Computed values

Hf4Os3Zn (R-3m), partner: sapphire(0001) by DFT-r2SCAN → work of adhesion on sapphire(0001) (r2SCAN) 3.12 J/m^2
Mo2Be3B2 (C2/m) by DFT-r2SCAN → work of adhesion on sapphire(0001) (r2SCAN) 1.86 J/m^2, W_adh/(2γ_film) on a sapphire(0001) substrate calculated with r²SCAN 0.40
ScTaNi2Al2 (Cmc2_1), partner: sapphire(0001) by DFT-r2SCAN → work of adhesion on sapphire(0001) (r2SCAN) 2.93 J/m^2, W_adh/(2γ_film) on a sapphire(0001) substrate calculated with r²SCAN 0.81